Simulation summary

Ru₂Rh₃Al₅ (P4/mmm) / DFT (PBEsol) / ΔHf -0.94 eV per atom
AgCu₂Pt (I4̄m2) / OFR2 (remark: doubtful: it includes the strain energy of another functional's geometry) / ΔHf 0.00 eV per atom